First-principles data

At the DFT (r2SCAN) level, ZrRuRhIn (F4̄3m, no. 216) shows a bulk modulus of 191 GPa.

At the DFT (r2SCAN) level, ZrCuSiP (P4/nmm, no. 129) shows a bulk modulus of 146 GPa.

According to DFT (r2SCAN), LaCu₃Pd₄O₁₂ (Im3̄, no. 204) has a bulk modulus of 208 GPa.

According to DFT (r2SCAN), Ti2GaSi3 (Amm2) has a bulk modulus of 134 GPa.